Simulation summary

Formula & Symmetry & Theory & Refractive index at 589 nm (E ⊥ c) & c-axis refractive index at 589 nm \\
\hline
Tl3Ho3PaS8 & R-3m & r²SCAN+rVV10 shifted to the HSE06 gap & 2.55 & 2.57 \\